DFT results

At the GFN1-xTB (tight binding) level, GeSi7 (space group R3m) (-2.25% biaxial strain in the (0001) plane) (remark: doubtful: the gap is so narrow that the bands may be inverted) shows a hole effective mass m_h* harmonically averaged over directions of 0.294 m_e. At the r2SCAN level, orthorhombic tridymite (SiO2) (space group C2221) (+4.5% uniaxial strain along [010]) (remark: doubtful) shows a hole effective mass m_h* harmonically averaged over directions of 2.397 m_e. According to PBEsol, YSi2NbO8 (space group I-4m2) has a hole effective mass m_h* harmonically averaged over directions of 2.421 m_e. According to r2SCAN, the tungsten tin oxide WSnO4 (space group Pnna) (-2.4% biaxial strain in the (010) plane) has a hole effective mass m_h* harmonically averaged over directions of 1.010 m_e, an E(ε) − E(0) of 10.14 meV per atom and a mean in-plane stress σ_∥ (positive = tensile) of -4.859 GPa. According to PBE, GeSi13 (space group R3m) (-2% biaxial strain in the (0001) plane) has a hole effective mass m_h* harmonically averaged over directions of 0.233 m_e, an E(ε) − E(0) of 11.07 meV per atom and a mean in-plane stress σ_∥ (positive = tensile) of -4.432 GPa. According to PBE, Zr3Si3N8 (space group R3) (remark: doubtful) has a hole effective mass m_h* harmonically averaged over directions of 1.904 m_e. According to revPBE, CdSrAsI (space group Pmm2) (remark: doubtful) has a hole effective mass m_h* harmonically averaged over directions of 2.313 m_e. At the GLLB-SC level, the lead zirconium tin oxide Pb2ZrSnO6 (space group P4mm) (-3.6% uniaxial strain along [001]) shows a hole effective mass m_h* harmonically averaged over directions of 0.741 m_e. At the LDA level, demicheleite-(Br) (BiSBr) (space group Pnma) (remark: doubtful) shows a hole effective mass m_h* harmonically averaged over directions of 1.134 m_e. At the rSCAN level, a sheet of Sc2Se2Te shows a hole effective mass m_h* harmonically averaged over directions of 0.185 m_e. According to PBE, the lead aluminum zirconium oxide PbAl2ZrO6 (space group I-42m) has a hole effective mass m_h* harmonically averaged over directions of 0.753 m_e. According to PBEsol, the lithium oxide LiO (space group P-62m) has a hole effective mass m_h* harmonically averaged over directions of 1.440 m_e. According to PW91, the sodium tantalum niobium oxide Na2TaNbO6 (space group R-3) (remark: doubtful) has a hole effective mass m_h* harmonically averaged over directions of 3.784 m_e. At the PBE level, Ga2Al5P2As5 (space group R3m) shows a hole effective mass m_h* harmonically averaged over directions of 0.218 m_e. At the LDA level, Ga5AlP5As (space group Cm) (at 1 GPa) shows a hole effective mass m_h* harmonically averaged over directions of 0.228 m_e. According to r2SCAN, the lanthanum yttrium scandium oxide LaYSc2O6 (space group P4/mmm) has a hole effective mass m_h* harmonically averaged over directions of 0.727 m_e. According to PBEsol, YNaOS (space group P3m1) (remark: doubtful) has a hole effective mass m_h* harmonically averaged over directions of 4.726 m_e. At the PBE+D3(BJ) level, BiSbTe3 (space group Pmc2_1) (+0.8% biaxial strain in the (001) plane) shows a hole effective mass m_h* harmonically averaged over directions of 0.165 m_e, an E(ε) − E(0) of 0.753 meV per atom and a mean in-plane stress σ_∥ (positive = tensile) of 0.482 GPa. Experiment gives BiSbTe3 (R-3m) a hole mass of 0.14 m_e (single crystal, cyclotron mass, p-type metallic sample, Shubnikov-de Haas oscillations). At the SCAN level, the copper silver bromide Cu3AgBr4 (space group P-43m) shows a hole effective mass m_h* harmonically averaged over directions of 0.636 m_e. According to rSCAN, Sn2HfSiO8 (space group Pmmm) (-1% biaxial strain in the (001) plane) has a hole effective mass m_h* harmonically averaged over directions of 2.061 m_e. At the LDA level, the cadmium tin zinc oxide CdSn2ZnO4 (space group Imm2) (at 3 GPa) (remark: doubtful) shows a hole effective mass m_h* harmonically averaged over directions of 0.405 m_e. At the PBE level, the scandium indium gallium oxide Sc2InGaO6 (space group R3) (-2% uniaxial strain along [0001]) shows a hole effective mass m_h* harmonically averaged over directions of 1.496 m_e. According to PBE, LiAsCr4O8 (space group Imm2) (remark: doubtful) has a hole effective mass m_h* harmonically averaged over directions of 1.812 m_e. At the PBEsol level, SnSi3O8 (space group Immm) (-3% biaxial strain in the (001) plane) shows a hole effective mass m_h* harmonically averaged over directions of 1.394 m_e. According to PBEsol, MgZnSi4O10 (space group Amm2) has a hole effective mass m_h* harmonically averaged over directions of 3.120 m_e. According to r2SCAN, the strontium bismuth tantalum oxide Sr2BiTaO6 (space group Pmm2) (at 6 GPa) (remark: doubtful) has a hole effective mass m_h* harmonically averaged over directions of 1.124 m_e. At the LDA level, the yttrium scandium indium nitride Y2ScInN4 (space group Pmmm) (+6.75% shear strain between [100] and [010]) shows a hole effective mass m_h* harmonically averaged over directions of 0.304 m_e, an E(ε) − E(0) of 24.26 meV per atom and a shear stress of 8.943 GPa. At the MS2 level, the magnesium hafnium titanium sulfide Mg4HfTiS8 (space group P222_1) shows a hole effective mass m_h* harmonically averaged over directions of 0.755 m_e. According to BLYP, the magnesium cadmium zinc sulfide MgCd2ZnS4 (space group P3m1) has a hole effective mass m_h* harmonically averaged over directions of 0.493 m_e. At the PBE level, Ga5AlN6 (space group Cm) (+3% biaxial strain in the (001) plane) shows a hole effective mass m_h* harmonically averaged over directions of 0.408 m_e, an E(ε) − E(0) of 20.63 meV per atom and a mean in-plane stress σ_∥ (positive = tensile) of 9.268 GPa. At the LAK level, Al4PAs3 (space group Cm) shows a hole effective mass m_h* harmonically averaged over directions of 0.369 m_e. At the LDA level, WMoSeTe3 (space group P3m1) (-1% biaxial strain in the (0001) plane) (remark: doubtful) shows a hole effective mass m_h* harmonically averaged over directions of 0.610 m_e.